Calculated properties

Within DFT (r2SCAN), UV2Al20 (Fd-3m) is found to have a density of 3.94 g/cm³. Within DFT (r2SCAN), Ba14SrCa (P4/mmm) is found to have a density of 3.26 g/cm³. Within DFT (r2SCAN), Y3Mg3Cu2Ga (P-62m) is found to have a density of 4.52 g/cm³. Within DFT (r2SCAN), Ba2Mg4In3Al (P-4m2) is found to have a density of 4.21 g/cm³. Within DFT (r2SCAN), La2Ni4CuSn3 (P-4m2) is found to have a density of 7.97 g/cm³. Within DFT (r2SCAN), CaAlGe (P-6m2) is found to have a density of 3.41 g/cm³. Ca4RhSn (C2/c) was studied in DFT (r2SCAN), where its density equals 3.52 g/cm³. Within DFT (r2SCAN), BiVO4 (C2/c) (remark: elastically unstable) is found to have a density of 5.91 g/cm³. In experiments on it, the density is 6.95 g/cm³ (clinobisvanite, from X-ray cell). Within DFT (r2SCAN), Ti5MnRu4 (P4/mmm) is found to have a density of 8.14 g/cm³. Within r2SCAN+rVV10, Sr2PdIn (R3m) (remark: elastically unstable) is found to have a density of 4.51 g/cm³. uranium disilicide (USi2) (I4_1/amd) was studied in DFT (r2SCAN), where its density equals 8.71 g/cm³. In experiments on USi2 (I41/amd), the density is 8.98 g/cm³ (α (θ), tetragonal). SrBiAs (Cmcm) was studied in r2SCAN+rVV10, where its density equals 6.85 g/cm³.